First-principles data

Crystal	Symmetry	Case	Theory	Remark	Result
SnWO5	Pmn21	-1.2% uniaxial strain along [001]	DFT (PBEsol)	doubtful	hole conductivity effective mass (directional harmonic mean) 2.534 m_0
LiCo2O4	Imma	-	HSE03	-	net spin moment 0.00 Bohr magnetons per atom
MgHg3Zn2O6	P3m1	-	r²SCAN+rVV10	-	volume per atom 14.1 Å3/atom
MnFe2Ni2	P4/mmm	-	MEAM (force field)	-	Voigt–Reuss–Hill shear modulus 59.68 GPa; Young's modulus E in the Hill approximation 160.1 GPa; c11 293.5 GPa; c12 84.97 GPa; c13 125.7 GPa; c33 255.1 GPa
OsMnCoSi	F-43m	-	DFT (PBEsol)	-	volume per atom 11.9 Å3/atom
defect chalcopyrite zinc indium selenide	-	+1.5% biaxial strain in the (001) plane	PET-OMAD-S (machine-learned potential)	-	strain energy 1.677 meV atom⁻¹; mean in-plane stress σ_∥ (positive = tensile) 0.662 GPa
Si3P4	P31c	-	DFT (PBEsol)	-	volume per atom 19.9 Å3/atom
Li2Be2CTe	P4mm	at 5 GPa	DFT (PBE)	-	lattice parameter a 3.334 Å; c 6.526 Å; D_calc 3.927 g/cm3; ⟨d_NN⟩ 2.097 Å; d_min(C–first shell) 1.784 Å; d_max from C to its first coordination shell 1.784 Å
VTaO4	I41md	-	PET-OMat-S (machine-learned potential)	-	volume per atom 11.5 Å3/atom
Ca2ZrTiO6	Amm2	-	DFT (PBEsol)	doubtful	hole conductivity effective mass (directional harmonic mean) 1.614 m_0
RbCuMnN2	P-4m2	-	DFT (PBE)	-	lattice parameter a 3.612 Å; c 6.386 Å; D_calc 4.622 g/cm3; ⟨d_NN⟩ 2.189 Å; d_min(Mn–first shell) 1.998 Å; d_max from Mn to its first coordination shell 1.998 Å
ZrTaSiGe	Pmmm	-	DFT (PBE)	-	computed bandgap energy 0.00 eV